Simulation summary

* H-terminated Ge(110) with one H per top-layer Ge atom, removal of one surface atom as GeH(g), in-plane supercell area: 1.36 nm2: r2SCAN+rVV10 (remark: not checked against measurements; an upper bound) energy of removal at the most favourable site found, using surface ligands where any are needed 5.27 eV
* an O vacancy near the interface of monoclinic ZrO2(001) on amorphous SiO2, 0.5 Å into the monoclinic ZrO2 from interface 2, at a site bonded to 1 Si + 2 Zr: HSE (remark: one site in one model; this method missed its lab check) Fermi contact coupling of 91Zr at the atom carrying the most spin, charge state +1 -160.7 MHz
* diffusion of the pair of substitutional Ta and a vacancy on Ti sites along the (011) twin boundary in C54 TiSi2, taking a as the shortest and c as the longest cell axis: r²SCAN (remark: not checked against measurements; a path might leave an antisite behind) migration barrier along [100] 5.00 eV, minimum migration barrier over directions, relative to the bulk value -0.85 eV, migration barrier in the easiest direction minus the bulk's, plus the segregation energy -1.24 eV
* rutile germanium(IV) oxide, Zn_Ge, charge +1, spin 3/2, about C2h symmetry, nucleus: O with 2 Ge at 1.93 to 1.95 Å and 1 Zn at 2.06 Å, with the most spin, mean of 2 alike: PBEsol on HSE06 geometries (remark: another electronic state than HSE06's; not a gapped ground state in this method) isotropic part of the ¹⁷O hyperfine tensor -8.05 MHz, A_dip(¹⁷O) (A∥ = A_iso + 2A_dip) -7.57 MHz, ¹⁷O quadrupole coupling constant 3.18 MHz, local spin population from Voronoi analysis 0.464 electrons
* rhombohedral dibismuth tritelluride (No. 166), Be_Bi, chemical potentials referenced to the elemental phases: r2SCAN+rVV10 with HSE06 band edges (remark: not checked against measurements) defect formation energy E^f for a mid-gap Fermi level 0.61 eV, stable charge state q at midgap EF -1 e
* ferroelectric Pca2_1 Hf0.5Zr0.5O2(001) film sandwiched between Ta-terminated TaN(111) electrodes under short-circuit conditions, 10 cation planes thick, ordered alloy, rock-salt TaN strained to the film, abrupt single-domain model, polarization relative to cubic fluorite, planes numbered from the interface the polarization points away from: r2SCAN+rVV10 (remark: not checked against measurements; an electrode reconstructed) out-of-plane polar off-centering of cations relative to anions in cation plane 2 0.30 Å, out-of-plane polar off-centering of cations relative to anions in cation plane 3 0.31 Å, out-of-plane polar off-centering of cations relative to anions in cation plane 4 0.31 Å, out-of-plane polar off-centering of cations relative to anions in cation plane 5 0.32 Å, out-of-plane polar off-centering of cations relative to anions in cation plane 6 0.32 Å, out-of-plane polar off-centering of cations relative to anions in cation plane 7 0.32 Å
* polar orthorhombic (Pca21) Hf0.5Zr0.5O2 with Gd on 6.25% of the cation sites, Ti on 3.12% of the cation sites and compensating vacancies on 1.56% of the O sites, stress-free, one quasi-random Zr15Hf14Gd2TiO63 cell, single domain, axis 1 the long one and 3 along the polarization as counted from fluorite: HSE (remark: not checked against measurements; uncertain, as one strain is very soft) d31 -18.9 pm/V, d32 -2.6 pm/V, d15 -12.9 pm/V, d24 5.2 pm/V
* reaction Al(CH3CH(CH2)CH3)(Me-amd)* → Al(Me-amd)* + CH3CH(CH2)CH3* on Al-terminated NiAl(100), Me-amd: N,N'-dimethylacetamidinate: harmonic transition-state theory on rev-vdW-DF2 (remark: this method missed its lab check on barriers) decadic logarithm of the forward rate coefficient in s⁻¹ at 200 °C -3.8, decadic logarithm of the forward rate coefficient in s⁻¹ at 300 °C -0.8, decadic logarithm of the forward rate coefficient in s⁻¹ at 400 °C 1.3, log10 of the reverse reaction rate per site in s⁻¹ at unit coverages and 300 °C -1.7
* Si2H6 adsorbed on Ir(111) precovered with 2.5 Me-amd per nm², 1.61 nm² cell, Me-amd: N,N'-dimethylacetamidinate: rev-vdW-DF2 (remark: it may split as it lands) maximum Si–H bond distance in the adsorbate 1.50 Å, silicon–silicon bond length in the adsorbate 2.35 Å
* corundum (aluminum(III) oxide), nearest-neighbor La_Al–Zr_Al pair, charge 0, spin 1/2, about C3 symmetry, nucleus: Zr with 6 O at 2.08 to 2.13 Å, part of the defect and with the most spin: r2SCAN on HSE06 geometries (remark: not checked against measurements) CQ(⁹¹Zr) 6.33 MHz
* Hf2Si2O5N2 (amorphous), reaction Si-O + H2 → Si-H + H-O of one molecule with one Si-O bond, at one 1.66 Å bond picked as typical, with the attacked Si bonded to 2 O and 2 N, and the leaving O to 1 Si and 2 Hf at angles of 92° and 97° to the bond, in the product: r2SCAN+rVV10 (remark: a learned potential made the glass; other bonds change too) separation between the Si under attack and the departing O 3.86 Å, Si–H distance (attacked atom to the molecule's attacking atom) 1.54 Å, H(attacking)–H(transferred) distance 2.11 Å, distance of the transferred hydrogen atom from the leaving oxygen atom 0.98 Å
* 4H-carborundum, nearest-neighbor C_i–F_i pair, 4H polytype, charge -2, Cs symmetry, local vibrational mode: the only one found about its light atoms, mainly a stretch of C-C: r²SCAN (remark: further local modes may be missing) ¹²C→¹³C isotope shift of the harmonic frequency for the defect's C atom -24.3 cm^-1, Δω_harm (¹²C→¹³C, one C at 1.44 Å from defect C) -23.2 cm^-1
* F at the Cu/TiN coincidence phase boundary with (111) planes facing each other and Ti-terminated TiN, area per solute 0.66 nm², supercell with 4:3 surface cells, rotation angle 30°, in-plane strains in TiN of -2.4% and -2.4%: r²SCAN (remark: not checked against measurements; an idealized interface, with no sites tried inside the TiN; the conductor would break within itself first) E_seg^FS, solute from a bulk substitutional site in Cu to the TiN fracture surface (negative = binding) -4.74 eV
* ZnO in the flat-layer P6_3/mmc-type hexagonal structure (planarity imposed), 25% of cation sites occupied by Ca, εxx = εyy = 0% referred to the wurtzite phase's (0001) plane, one SQS realization, Zn36Ca12O48: HSE06 on r2SCAN+rVV10 geometries (remark: not checked against measurements) energy relative to the wz film 201.6 meV per formula unit
* aqueous-phase rupture of the Hf–N linkage in Hf(OH)3-NH2, a molecular model of surface-oxidised hafnium nitride, by H2O2 whose O–O bond stays unbroken, pathway with the entering group first bound to the metal, at 1 M etchant with 3 more explicit waters: ωB97M-V/SMD//B3LYP-D4 (remark: this method missed its lab check; includes the metal's uptake of water; the metal may hold too few waters) electronic energy of INT3 with respect to the isolated reactants, target bond still intact and a new group other than water coordinated to the metal -206.8 kJ mol⁻¹, electronic energy of TS4 (Hf–N bond cleavage) relative to the separated reactants -153.9 kJ mol⁻¹, electronic energy ΔE of the product complex referenced to the free reactants -188.5 kJ mol⁻¹
* aminated monoclinic HfO2(001) slab with 3.8 NH2 and 3.8 OH per nm², both in bridge sites, F atom (bonded to 2 Hf of the surface) of reacted hexafluorobutadiene (split into C4F5 (on O) and F (on Hf)), adsorbed at a surface density of 0.95 × 10¹⁴ per cm²: r2SCAN ΔSCF on r2SCAN+rVV10 geometries (remark: not checked against measurements; the surface is metastable, as it has a lower form; other products may be lower) ΔEB(F 1s) relative to gas-phase C4F6, F bonded to C at 1.35 Å -4.23 eV, initial-state part of the F 1s shift (relative to F bonded to C in gaseous C4F6, F-C 1.35 Å) -2.32 eV, final-state (screening) part of the F 1s shift (relative to F bonded to C in gaseous C4F6, F-C 1.35 Å) -1.91 eV